DFT results

Task: estimate the a collision-limit estimate on CCSD(T)//PBE0-D3(BJ) result for the gas-phase reaction LaCl3(C2H4) → LaCl3 + C2H4 (remark: not checked against measurements).
Answer: maximum possible log10 k∞ at 200 °C, k∞ in s⁻¹ 9.0, maximum possible log10 k∞ at 300 °C, k∞ in s⁻¹ 10.2 and maximum possible log10 k∞ at 400 °C, k∞ in s⁻¹ 11.1

Q: What does a mean-field microkinetic model on rev-vdW-DF2 (worse than guessing on published processes) give for MoCl5/SiH2Cl2 thermal ALD of Mo3Si (MoCl5 dosed first) on Si-terminated Mo3Si(110) (doses: 10 Pa for 2 s then 100 Pa for 10 s, with 5 s purges) (remark: this model missed its lab check; some by-products' volatility is assumed; no growth of Mo3Si; that may be false, as this functional puts deposition too far uphill; the amount may depend on the film's assumed reach)?
A: The net per-cycle Mo growth at 100 °C is 0.00 atoms/nm², the net per-cycle Si growth at 100 °C is 0.00 atoms/nm², the net per-cycle Mo growth at 200 °C is 0.051 atoms/nm² and the net per-cycle Si growth at 200 °C is 0.10 atoms/nm².

Task: estimate the optB88-vdW//rev-vdW-DF2 result for a (111)-oriented surface of orthorhombic dinickel silicide in Pnma, #62 (outer planes as cut: Ni/Ni/Ni/Ni at depths of 0.0/0.1/0.3/0.4 Å, axes: 5.0 × 3.7 × 7.0 Å) (remark: not checked against measurements).
Answer: WF 4.9 eV
Experimentally, Ni2Si (Pnma) has a work function of 4.94 eV.

Task: estimate the DD-r²SCAN result for rhodium at the zirconium position in baddeleyite (zirconia) (spin-polarized, total moment 1 μB at charge state -4 and 0 μB at charge state -5, not the lowest-energy structure but a metastable one at charge state -5) (remark: one charge is never the lowest (negative U); it has rearranged away from the named sites; a lower electronic state was found; one vibration describes it poorly; such barriers missed their lab check, and real ones can be far lower).
Answer: classical e⁻ capture barrier (CCD curve crossing, q_initial = -4) 0.35 eV and activation barrier for capture of an electron at charge -4, Marcus model 0.22 eV

Q: What does ωB97M-V/SMD//B3LYP-D4 with 12 explicit outer waters and a learned potential's vibrations give for the aqueous conversion of [Sn(C3H4N2)(H2O)3]²⁺ (seesaw, singlet, ligand bound by 1 ring N, protonated at ring N) to [Sn(C3H4N2)(H2O)5]²⁺ (pentagonal pyramidal, singlet, ligand bound by 1 ring N, protonated at ring N) (balanced by liquid water; ligand, in any protonation state: imidazole) (remark: not checked against measurements; unsure by about 10 kJ/mol)?
A: The standard ΔG at 25 °C is 16.0 kJ mol⁻¹.

Task: estimate the DFT-PBEsol result for wurtzite AlN with Yb on 4.17% of the cation sites (stress-free, one quasi-random Al46Yb2N48 cell) (remark: the same calculation in r2SCAN+rVV10 missed its lab check).
Answer: thickness coupling coefficient kt² 8.5 %

Q: What does HSE06 on r²SCAN geometries give for an O atom (neighbours Zn at 1.94 Å (which has 3 O), Ga at 1.95 Å (5 O), Zn at 2.01 Å (4 O), Zn at 2.14 Å (3 O); 1.97 Å from the defect) at an O vacancy holding one H (charge 0; as H on metal; the missing O was bonded to 1 Ga and 3 Zn; nearest metals Zn at 1.7 Å, Zn at 2.0 Å, Ga at 2.2 Å, Zn at 2.3 Å and Ga at 3.3 Å) in Ga-Zn-O in the amorphous phase (Ga:Zn at. ratio 1:1) (remark: a learned potential made the glass; this form is never the stable one in HSE06)?
A: The spin-up minus spin-down s-electron count in the atomic PAW sphere is 0.009 electrons and the on-site p spin magnetisation within the PAW radius is 0.069 electrons.

Q: What does r²SCAN+rVV10 give for an N atom (in N2; bonded to N, and to Co of the surface) of reacted N2O (split into N2 (on Co) and O (on Si)) on clean Si-Co-Si trilayer-terminated CoSi2(111) (areal coverage of 0.91 per square nanometer) (remark: other products may be lower)?
A: The nitrogen–nitrogen bond length is 1.11 Å, the adsorbate–substrate bond distance d(N–Co) is 1.80 Å and the z coordinate relative to the highest non-hydrogen atom of the slab without adsorbate is 2.5 Å.

Q: What does rev-vdW-DF2 give for Me-amd adsorbed on Rh(111) (Me-amd: N,N'-dimethylacetamidinate)?
A: The sum of net atomic Bader charges over the adsorbate is -0.23 e, the Δφ on adsorption at 1.01 nm² per adsorbate is -1.37 eV and the largest harmonic frequency of the adsorbed species is 3065 cm-1.

Task: estimate the DFT-PBEsol result for Mg-for-Hf substitution in a monoclinic HfO2(001) stack with Ti3AlC(001) electrodes on both sides (2.9 Å from the electrode surface plane at interface 1, coordinated by 6 O, 7.5×10¹³ cm⁻²) (remark: one site in one model).
Answer: Bader electrons gained by the electrode from the defect -0.26 and Bader partial charge of Mg 1.74 e

Q: What does r²SCAN-D4//ωB97M-V give for the gas-phase reaction Cu(hfac)(vtms) + H2 → CuH(vtms) + Hhfac (hfac: hexafluoroacetylacetonato, vtms: vinyltrimethylsilane) (remark: not checked against measurements; the saddle lies below the separated products; oxidative addition wasn't searched)?
A: The ΔH^‡ at 298 K for one step, referenced to isolated reactants is 111.8 kJ mol⁻¹.

Q: What does transition-state theory on r²SCAN+rVV10 give for 1,2-ethanedithiol adsorbed on a-Si3N4 with 4.3 NH2/nm² and 4.3 NH/nm² (lateral cell area 1.16 nm², under 10 Pa of gas) (remark: not checked against measurements; one patch of a glass that a learned potential made; the slab has a lower form)?
A: The lg θeq for molecular adsorption at 250 °C, with no reactions considered is -5.5.

Q: What does DFT-r2SCAN give for a pair made of carbon at the silicon position and the silicon vacancy in low quartz (silica) (charge 0, C1 symmetry, atom: the defect's O, with 2 O as neighbours) (remark: may depend on the cell's size and k-points)?
A: The Einstein frequency along the stiffest axis (all other atoms fixed) is 690 cm-1, the Einstein wavenumber along the intermediate principal axis (all other atoms fixed) is 534 cm-1 and the lowest principal Einstein frequency of the atom with the rest of the lattice held fixed is 311 cm-1.

Q: What does DFT-HSE06 give for iridium at the aluminum position in wurtzite aluminum nitride in P63mc, #186 (minimum-energy configuration at every charge state) (remark: not checked against measurements)?
A: The (+1/+2) double donor level above the valence band is 1.57 eV, the pressure derivative of the (+2/+1) level position above the valence-band maximum is -1 meV/GPa and the pressure coefficient of EC − ε(+2/+1) is 45 meV/GPa.

Q: What does r²SCAN + dilute-defect thermodynamics with r²SCAN vibrations give for a nickel-on-aluminum antisite in orthorhombic Ni5Al3 in Cmmm, #65 (Wyckoff multiplicity 4, site symmetry m2m, a < b) (remark: not checked against measurements)?
A: The log₁₀ of the thermal-equilibrium defect concentration per lattice site at 400 °C at exact stoichiometry is -7.9, the log10 of the equilibrium defect site fraction (per lattice site) at 400 °C, 0.2 at.% Al excess is -9.2 and the log10 of the equilibrium defect site fraction (per lattice site) at 400 °C, 0.2 at.% Ni excess is -6.7.

Task: estimate the DFT-PBEsol result for the band of the bend of SiH bonded to three Si (the lower in wavenumber of 2 such; one mode per cell) at the reacting site after the step Si2H5* → SiH* + SiH4(g) (at two bonded surface atoms (Si-Si2H5 and Si-H)) on otherwise H-covered Si(110) (1.3 nm² cell) (remark: the product may have lower forms).
Answer: wave number (harmonic) 566 cm-1

Task: estimate the DFT-PBEsol result for orthorhombic HfMoSi in Pnma, #62 (geometry optimized at the r²SCAN level, axis convention b < a < c).
Answer: a-axis ρ₀λ figure of merit in the constant-mean-free-path approximation 18.8 ×10⁻¹⁶ Ω m², resistivity–mean free path product for transport along b, constant-λ approximation 22.5 ×10⁻¹⁶ Ω m², (ρ₀λ)_c, constant mean free path 20.5 ×10⁻¹⁶ Ω m² and resistivity-mean free path product ρλ in the constant-λ approximation (from the orientationally averaged conductivity) 20.5 ×10⁻¹⁶ Ω m²

Task: estimate the TASK result for a Si vacancy near the interface of SiO2 on 4H-SiC(11-20) (2.2 Å into the 4H-SiC from interface 2, at a site bonded to 4 C) (remark: one site in one model; the defect moves or rebonds away from this site; includes a wider rearrangement of the stack; the same calculation in HSE06 missed its lab check).
Answer: Et − Ev (+2/+1), 4H-SiC 0.93 eV, Et − Ev (+1/-1), 4H-SiC 2.16 eV and Et − Ev (-1/-2), 4H-SiC 2.88 eV

Q: What does DFT-PBEsol give for polar orthorhombic (Pca21) ZrO2 with In on 3.12% of the cation sites and Nb on 3.12% of the cation sites (fully relaxed, single Zr30InNbO64 SQS) (remark: not checked against measurements)?
A: The a-axis lattice constant is 5.258 Å, the b is 5.048 Å and the c-axis lattice parameter is 5.071 Å.

Q: What does DFT-r2SCAN give for an In atom (bonded to 5 O; 3.89 Å from the defect) at interstitial H (charge -1; as a hydroxyl; nearest metals In at 2.6 Å, In at 2.7 Å, In at 2.7 Å, Zn at 2.9 Å and Zn at 3.1 Å) in In-Zn-O in the amorphous phase (In:Zn at. ratio 1:1) (remark: not checked against measurements; a learned potential made the glass; metals trap two of the electrons, and in HSE06 such forms are almost never as stable as charge +1; includes a lasting rearrangement of the glass; without the cell's charged background, about 0.2 eV higher per unit of positive charge; with the core hole its sign may differ)?
A: The initial-state In 1s core-level binding energy shift relative to the In average in the defect-free film is 0.21 eV and the initial-state contribution to the In 1s binding energy shift, referenced to the same atom with no defect present is 0.39 eV.

Task: estimate the DFT-HSE06 result for Cr_i diffusion in o-hafnium oxide in Pca21, #29 (path: the lowest for long-range travel along one line, charge +3) (remark: the supercell may bias an open shell's anisotropy; not checked against measurements).
Answer: dE_m/dε for in-plane biaxial strain, (001) plane (ε > 0 in tension) 98 meV/% and strain sensitivity of the diffusion (migration) barrier, ∂Em/∂ε, uniaxial stress along [100], tension positive 83 meV/%

Q: What does RPBE on r²SCAN geometries give for the recoil ejection of N from the surface of clean (10-10) surface of GaN (kick 25° from the outward normal at a random open azimuth to the N atom, which has 3 N-Ga bonds to the surface and is outermost, 0.99 nm² cell at 0 K) (remark: not checked against measurements)?
A: The vertical dissociation energy for removing a neutral nitrogen atom at fixed geometry is 6.42 eV.

Q: What does PBEsol on r²SCAN+rVV10 geometries give for beryllium-doped TiO2 anatase (1 Be in place of titanium and 1 vacant oxygen site in 12 formula units) (minimum-energy configuration among those tried, stress σ = 0, SG Cm, ideal anatase axes a ≤ b) (remark: not checked against measurements)?
A: The mean Born effective charge Z*aa of O is -3.01 e, the average O Born charge Z* parallel to b is -2.85 e and the Born effective charge along c averaged over all O ions is -2.68 e.

Task: estimate the DFT-r2SCAN result for substitutional F at the O site in a-InGaZnO with In:Ga:Zn = 1:1:2 (charge -1, as a fluoride ion, with two electrons trapped near it, with F bonded to Ga at 1.99 Å, Zn at 2.01 Å, In at 2.37 Å) (remark: a learned potential made the glass; in a larger cell the conduction band may take its electrons).
Answer: largest harmonic vibrational wavenumber with only the defect atoms free to move 371 cm-1 and Bader charge q_Bader of that F -0.80 e

Task: estimate the DFT-r2SCAN result for an O atom (bonded to 2 In and 2 Zn; to 1 In and 2 Zn without the defect; 3.79 Å from the defect) at an O vacancy holding one H (charge +1; as H on metal; the missing O was bonded to 2 In and 2 Zn; nearest metals Zn at 2.0 Å, In at 2.3 Å, Zn at 2.4 Å, In at 2.5 Å and Zn at 2.9 Å) in amorphous InGaZnO_x (In/Ga/Zn molar ratio 5/1/6) (remark: such values missed their lab check; a learned potential made the glass).
Answer: ¹⁷O C_Q 3.13 MHz and EFG tensor asymmetry 0.72

Task: estimate the DFT-r2SCAN result for an In atom (bonded to 5 O; 3.25 Å from the defect) at interstitial H (charge -1; as H on metal; nearest metals Zn at 1.6 Å, In at 2.0 Å, Zn at 2.3 Å, Zn at 2.8 Å and In at 3.3 Å) in In-Zn-O in the amorphous phase (In:Zn at. ratio 1:2) (remark: such values missed their lab check, which had only other elements; a learned potential made the glass; usually not the lowest form at this charge).
Answer: ¹¹⁵In quadrupole coupling C_Q (eQV_zz/h) 172 MHz and EFG tensor asymmetry 0.58

Q: What does transition-state theory on HSE06-D3(BJ)//r²SCAN+rVV10 give for the reaction [C6H5N]H* + Ru(EtCp)2 → [C6H5N]Ru(EtCp)* + EtCpH (Ru(EtCp)2 = bis(ethylcyclopentadienyl)ruthenium) at a full inhibitor layer of aniline (bound by aniline + OH* → C6H6N* + H2O; 3.9 per nm²) on amorphous Ta2O5 with 4.7 OH per nm² (1.27 nm² cell, gas at 10 Pa) (remark: not checked against measurements; a higher saddle may lie on the way; a spectator ligand has slipped on or left its metal; an unconfirmed saddle; one patch of a glass that a learned potential made; the slab has a lower form; with estimated vibrations)?
A: The Arrhenius Ea of the reaction from the adsorbed state at 250 °C is 4.09 eV, the log10 of the rate constant from the adsorbed state in s⁻¹ at 250 °C is -27.3, the lg(k_rev/s⁻¹), T = 250 °C is 7.9 and the log10 of the reaction probability per impingement at T = 250 °C is -38.9.

Task: estimate the ωB97M(2)//PBE0-D3(BJ) result for gaseous Mn(MeCp)2 (remark: a ground state's spin is unsure).
Answer: energy of the sextet relative to the doublet 119.9 kJ/mol

Task: estimate the rev-vdW-DF2 result for the reaction Ni(CH3)Cl* + H* → NiCl* + CH4* on Al/Ni-terminated NiAl(110) (remark: this method puts whole depositions too far uphill).
Answer: energy of reaction with all species adsorbed separately -0.23 eV

Q: What does ωB97M-V//ωB97X-D3(BJ) give for the gas-phase dissociation Si(NH2)(NMe2)2⁺ → Si(NH2)(NMe2)⁺ + NMe2 (remark: not checked against measurements)?
A: The dissociation energy at 0 K is 4.79 eV.

Task: estimate the ωB97M-V//ωB97X-D3(BJ) result for gaseous MoCl4(NEtMe) (name: tetrachloro(ethylmethylamido)molybdenum).
Answer: contribution of molybdenum 4d atomic orbitals to the molecular orbital that loses an electron on vertical ionization 63 %, contribution of chlorine 3p atomic orbitals to the molecular orbital that loses an electron on vertical ionization 34 % and RMS radius of the orbital vacated by vertical ionization 1.7 Å

Q: What does rev-vdW-DF2 give for cyclo[CCH2CHCHCHCH2CH2CH] adsorbed on Si-terminated IrSi(011) (axes b < a < c)?
A: The shortest C-Si distance (adsorbate C, surface Si) is 1.87 Å, the shortest C-Ir distance (adsorbate C, surface Ir) is 2.49 Å and the longest intra-adsorbate C-C bond length is 1.55 Å.